First-principles data

Crystal & Case & Theory & Remark & Result \\
\hline
isolated system of one neutral zinc atom and one neutral iodine atom & lowest state found, φ defined by V(r) = (Z_1Z_2e²/4πε_0r)φ(r) & scalar-relativistic r2SCAN & not checked against measurements & interatomic screening function at 1.3 Å separation 0.00251; interatomic screening function at 1.4 Å separation 0.00175; interatomic screening function at 1.5 Å separation 0.00121; interatomic screening function at 1.6 Å separation 0.000805; interatomic screening function at 1.8 Å separation 0.000294; interatomic screening function at 2 Å separation 2.46e-05 \\
amorphous mixed oxide of indium, gallium and zinc in the atomic proportions 1:1:2 & Zn atom (bonded to 4 O; 3.18 Å from the defect) at interstitial H (charge +1; as a hydroxyl; nearest metals Zn at 2.6 Å, In at 2.6 Å, In at 2.8 Å, Zn at 2.8 Å and Ga at 3.0 Å) & r2SCAN meta-GGA & not checked against measurements; a learned potential made the glass; without the cell's charged background, about 0.2 eV higher per unit of positive charge; with the core hole its sign may differ & Zn 1s BE shift (initial state only) vs. mean Zn BE of the defect-free film 0.01 eV; initial-state chemical shift of the Zn 1s XPS binding energy from the same atom's defect-free value -0.09 eV \\
elementary step Mo(CO)(NO)* + * → Mo(NO)* + CO* on Mo(111) & - & r2SCAN+rVV10//rev-vdW-DF2 & this method puts whole depositions too far uphill & ΔE$_{rxn}$ (species adsorbed separately) 0.27 eV \\
amorphous Al$_{3}$O$_{3}$N with one added In atom & total charge +1, sample mean over the set of cells & r2SCAN meta-GGA & a learned potential made the glass & Bader net charge q$_{B}$ of In at the initial site of the migration path 0.74 e; initial-state total magnetic moment for migration 0 μ_B; distance from In to its nearest atom at the start of migration 2.26 angstrom; strain energy of the glass in the initial state of migration 2.27 eV \\
HfCl4 adsorbed on fluorinated bixbyite Y2O3(111), with 3.1 bridging F per nm² & coverage 0.52 per nm², intact & RPA@PBEsol//r2SCAN+rVV10 & not checked against measurements; partly dissociated, with a bond stretched by over 18% & E$_{ad}$ (negative values indicate attraction to the surface) -2.94 eV \\
P substituting for Co at the coincidence interface of Si-terminated CoSi2(111) with two sheets of graphene & one solute atom per 1.10 nm², matched at 3:7 surface cells, rotated by 10.9°, graphene strained by 0.1% and 0.1% & r2SCAN+rVV10 & not checked against measurements; an idealized interface, with no sites tried inside the graphene & E$_{seg}$,FS (substitutional site in bulk CoSi$_{2}$, solute on the CoSi$_{2}$ fracture surface, negative if favourable) -1.37 eV \\
vacuum-separated HfO$_{2}$ (111) slab containing 5 cation planes and constructed from the non-centrosymmetric orthorhombic structure (space group Pca2_1) & polar axis along c, N substituted for O on the positive face and F for O on the negative face, 1 of each per 45 Å² cell & r2SCAN+rVV10 & not checked against measurements & average metal–oxygen bond distance for O bonded to 2 cations at the positively poled surface 2.01 angstrom; average Bader charge of 2-fold coordinated O on the positive polar surface -1.29 e; average metal–oxygen bond distance for O bonded to 3 cations at the positively poled surface 2.16 angstrom; average Bader charge of 3-fold coordinated O on the positive polar surface -1.34 e; average metal–oxygen bond distance for O bonded to 4 cations at the positively poled surface 2.15 angstrom; average Bader charge of 4-fold coordinated O on the positive polar surface -1.34 e \\
a-InGaZnO$_{4}$ (low density, 5.53 g/cc) & O atom (of a hydroxyl; neighbours In at 2.10 Å (which has 6 O), In at 2.23 Å (4 O); H at 0.974 Å; 0.97 Å from the defect) at interstitial H (charge -1; as a hydroxyl; nearest metals In at 2.6 Å, In at 2.7 Å, In at 2.9 Å, Ga at 3.1 Å and In at 3.3 Å) & LAK ΔSCF on r2SCAN geometries & a learned potential made the glass; metals trap two of the electrons, and in HSE06 such forms are almost never as stable as charge +1; without the cell's charged background, about 0.2 eV higher per unit of positive charge & XPS chemical shift ΔE$_{b}$ of the O 1s level relative to its mean in the defect-free film 0.47 eV \\